{"formula": "OH2I2Cl", "sg": "C2", "xc": "r2SCAN+D4", "magnetic moment [μB/atom]": 0.00}